Computed values

## Fe3Sn, thin (0001)-oriented layer, ≈8 Å thick, Sn → Si substitution at the outermost Sn sites
PBEsol results
density of states within about 0.2 eV of the Fermi level: 0.762 states/eV per atom
spin polarisation near the Fermi level: -28.13 %
largest spin moment on one atom: 2.455 μB

## monoclinic HfTiS2Se2 [Cm]
LDA results
remark: doubtful
density of states within about 0.2 eV of the Fermi level: 0.125 states/eV per atom